{"compound": "VMo3N2", "space_group": "C2/m", "method": "PET-OMat-S (machine-learned potential)", "K_0 [GPa]": 273}
{"compound": "RuCoAl2", "space_group": "I41/amd", "method": "MACE-MPA-0 (machine-learned potential)", "K_0 [GPa]": 186}